Compound	Case	Functional	Remark	Result
Si(100)-(2×1) with H-Si-Si-H surface dimers (one H per dimer atom)	reaction Mo(cht)(CO)3 → Mo(cht)(CO)2* + CO (Mo(cht)(CO)3 = tricarbonyl(cycloheptatriene)molybdenum), 1.18 nm² cell, gas at 10 Pa	transition-state theory on ωB97M-V//r2SCAN+rVV10	r2SCAN+rVV10 missed its lab check on sticking probabilities; with estimated vibrations	activation energy of the reaction from the adsorbed state, from the local Arrhenius slope at 250 °C 1.61 eV; log10 k_fwd (k_fwd in s⁻¹, adsorbed reactant) at 250 °C -2.5; log10 of the reverse rate constant in s⁻¹ at 250 °C 3.5; log10 of the reactive sticking probability at 250 °C -14.9
a-SiO2 with a surface OH coverage of 4.1 per nm²	reaction O-H* + Hf(MeCp)2Me(OMe) → O-Hf(MeCp)2Me* + MeOH (Hf(MeCp)2Me(OMe) = methoxo(methyl)bis(methylcyclopentadienyl)hafnium) at a full inhibitor layer of (dimethylamino)trimethylsilane (bound by SiMe3(NMe2) + H* → SiC3H9* + C2H7N; 2.8 per nm²), 1.45 nm² cell, gas at 10 Pa	transition-state theory on rev-vdW-DF2//r2SCAN+rVV10	not checked against measurements; a higher saddle may lie on the way; one patch of a glass that a learned potential made; the slab has a lower form; with estimated vibrations	activation energy of the reaction from the adsorbed state, from the local Arrhenius slope at 250 °C 3.27 eV; log10 k_fwd (k_fwd in s⁻¹, adsorbed reactant) at 250 °C -21.4; log10 of the reactive sticking probability at 250 °C -35.2
a-Al2O3 with a surface OH coverage of 7.2 per nm²	reaction O-H* + MoCl5 → O-MoCl4* + HCl at a full inhibitor layer of iodoethane (bound by EtI + H* → C2H5* + HI; 4.5 per nm²), 1.11 nm² cell, gas at 10 Pa	transition-state theory on rev-vdW-DF2//r2SCAN+rVV10	not checked against measurements; from a constrained structure, not a true saddle; one patch of a glass that a learned potential made; the slab has a lower form; with estimated vibrations	activation energy of the reaction from the adsorbed state, from the local Arrhenius slope at 400 °C 1.58 eV; log10 k_fwd (k_fwd in s⁻¹, adsorbed reactant) at 400 °C 1.3; log10 of the reactive sticking probability at 400 °C -10.6
bare TiN(100)	reaction Si(nBu)(OH)3 → C4H11O3Si* + H* (by O-H scission, with the H going to the surface's N; Si(nBu)(OH)3 = butyltrihydroxysilane), 1.16 nm² cell, gas at 10 Pa	transition-state theory on r2SCAN+rVV10	this method missed its lab check on sticking probabilities	activation energy of the reaction from the adsorbed state, from the local Arrhenius slope at 250 °C 0.48 eV; log10 of the prefactor of the reaction from the adsorbed state in s⁻¹ at 250 °C 14.3; log10 k_fwd (k_fwd in s⁻¹, adsorbed reactant) at 250 °C 9.6; log10 of the reverse rate constant in s⁻¹ at 250 °C 8.5; log10(r_fwd / s⁻¹) per site at 250 °C, reverse reaction neglected 4.3
clean molybdenum (110) surface	reaction MoOF4 → MoF4* + O* at a full inhibitor layer of butanethiol (bound by BuSH → C4H9S* + ½ H2; 5.9 per nm²), less one molecule per cell,, 1.54 nm² cell, gas at 10 Pa	transition-state theory on rev-vdW-DF2//r2SCAN+rVV10	not checked against measurements; from a constrained structure, not a true saddle; the adsorbed precursor is ionized, so this holds only at about one per cell; the inhibitors move aside, over an unknown barrier; the rate leaves out the wait in a deeper state, so may be far too fast; the top may be a constrained point on the way into the layer; with estimated vibrations	activation energy of the reaction from the adsorbed state, from the local Arrhenius slope at 400 °C 0.35 eV; log10 k_fwd (k_fwd in s⁻¹, adsorbed reactant) at 400 °C 9.6
non-crystalline Si3N4 with 4.3 surface NH2 and 4.3 surface NH per square nanometer	reaction [C6H5S]* + Mo(CO)6 → [C6H5S]Mo(CO)5* + CO at a full inhibitor layer of benzenethiol (bound by PhSH + NH2* → C6H5S* + NH3; 3.4 per nm²), 1.16 nm² cell, gas at 10 Pa	transition-state theory on ωB97M-V//r2SCAN+rVV10	not checked against measurements; an unconfirmed saddle; its edge-sharing tetrahedra may be unusually reactive; one patch of a glass that a learned potential made; the slab has a lower form; with estimated vibrations	activation energy of the reaction from the adsorbed state, from the local Arrhenius slope at 250 °C 2.74 eV; log10 k_fwd (k_fwd in s⁻¹, adsorbed reactant) at 250 °C -14.2; log10 of the reverse rate constant in s⁻¹ at 250 °C 4.3; log10 of the reactive sticking probability at 250 °C -26.4
clean tungsten (110) surface	reaction HfCl4 → HfCl3* + Cl* at a full inhibitor layer of dichlorodimethylsilane (bound by SiMe2Cl2 → SiC2H6* + 2 Cl*; 2.0 per nm²), less one molecule per cell,, 1.48 nm² cell, gas at 10 Pa	transition-state theory on optB88-vdW//r2SCAN+rVV10	not checked against measurements; from a constrained structure, not a true saddle; the inhibitors move aside, over an unknown barrier; with estimated vibrations	activation energy of the reaction from the adsorbed state, from the local Arrhenius slope at 250 °C 0.42 eV; log10 k_fwd (k_fwd in s⁻¹, adsorbed reactant) at 250 °C 9.1; log10 of the reverse rate constant in s⁻¹ at 250 °C 11.1; log10(r_fwd / s⁻¹) per site at 250 °C, reverse reaction neglected 4.1
bare Ru(0001)	reaction Ru(cymene)(chd) → C16H21Ru* + H* (by C-H scission; Ru(cymene)(chd) = (1,3-cyclohexadiene)(p-cymene)ruthenium) at a full inhibitor layer of (dimethylamino)trimethylsilane (bound by SiMe3(NMe2) → SiC5H14N* + ½ H2; 1.9 per nm²), 1.57 nm² cell, gas at 10 Pa	transition-state theory on r2SCAN+rVV10	not checked against measurements; the inhibitors move aside, over an unknown barrier; with estimated vibrations	activation energy of the reaction from the adsorbed state, from the local Arrhenius slope at 250 °C 1.00 eV; log10 of the prefactor of the reaction from the adsorbed state in s⁻¹ at 250 °C 12.3; log10 k_fwd (k_fwd in s⁻¹, adsorbed reactant) at 250 °C 2.6; log10 of the reverse rate constant in s⁻¹ at 250 °C 11.8; log10 of the reactive sticking probability at 250 °C -11.8
a-HfO2 with a surface OH coverage of 6.7 per nm²	reaction O-H* + Hf(NMe2)4 → O-Hf(NMe2)3* + HNMe2 (Hf(NMe2)4 = tetrakis(dimethylamido)hafnium) at a full inhibitor layer of ethanol (bound by EtOH + OH* → C2H5O* + H2O; 5.9 per nm²), less one molecule per cell,, 1.19 nm² cell, gas at 10 Pa	transition-state theory on rev-vdW-DF2//r2SCAN+rVV10	not checked against measurements; an unconfirmed saddle; one patch of a glass that a learned potential made; with estimated vibrations	activation energy of the reaction from the adsorbed state, from the local Arrhenius slope at 250 °C 1.15 eV; log10 k_fwd (k_fwd in s⁻¹, adsorbed reactant) at 250 °C -1.2; log10 of the reverse rate constant in s⁻¹ at 250 °C 13.0; log10 of the reactive sticking probability at 250 °C -14.6
clean copper (111) surface	reaction Hf(MeCp)2Me(OMe) → Hf(MeCp)2(OMe)* + Me* (Hf(MeCp)2Me(OMe) = methoxo(methyl)bis(methylcyclopentadienyl)hafnium) at a full inhibitor layer of butylphosphonic acid (bound by BuPO3H2 → PC4H10O3* + ½ H2; 5.4 per nm²), 1.48 nm² cell, gas at 10 Pa	transition-state theory on optB88-vdW//r2SCAN+rVV10	not checked against measurements; a surface atom is drawn up, over an unknown barrier; from a constrained structure, not a true saddle; the inhibitors move aside, over an unknown barrier; the top may be a constrained point on the way into the layer; with estimated vibrations	activation energy of the reaction from the adsorbed state, from the local Arrhenius slope at 250 °C 2.95 eV; log10 k_fwd (k_fwd in s⁻¹, adsorbed reactant) at 250 °C -15.7; log10(r_fwd / s⁻¹) per site at 250 °C, reverse reaction neglected -24.1
clean cobalt (0001) surface	reaction HfCl4 → HfCl3* + Cl* at a full inhibitor layer of (dimethylamino)trimethylsilane (bound by SiMe3(NMe2) → SiC5H14N* + ½ H2; 2.0 per nm²), less one molecule per cell,, 1.47 nm² cell, gas at 10 Pa	transition-state theory on r2SCAN+rVV10	not checked against measurements; from a constrained structure, not a true saddle; with estimated vibrations	activation energy of the reaction from the adsorbed state, from the local Arrhenius slope at 250 °C 0.17 eV; log10 of the prefactor of the reaction from the adsorbed state in s⁻¹ at 250 °C 13.1; log10 k_fwd (k_fwd in s⁻¹, adsorbed reactant) at 250 °C 11.5; log10 of the reverse rate constant in s⁻¹ at 250 °C 12.0; log10(r_fwd / s⁻¹) per site at 250 °C, reverse reaction neglected 4.1